DFT results

AM05 run on trigonal Cd5ZnTe6 [P31m], neutral antisite zinc on the cadmium sublattice (site 2 of 2), 36-atom simulation cell, with respect to the elemental phases (remark: doubtful: it includes the strain energy of another functional's geometry) finished: formation energy E_f = 0.11 eV
vdW-DF-cx run on Ga4Se3S [P3m1], neutral S vacancy, 32-atom cell, from the pure elements (remark: doubtful: it includes the strain energy of another functional's geometry) finished: formation energy E_f = 3.34 eV
PBEsol run on L12 Pt3Y, neutral platinum vacancy, 32-site supercell, μ_Pt at the Pt-rich limit (remark: doubtful) finished: formation energy E_f = 1.72 eV
PBEsol run on trigonal Si2CGe [P3m1], neutral interstitial fluorine, 36-atom simulation cell, with respect to the elemental phases finished: formation energy E_f = -2.63 eV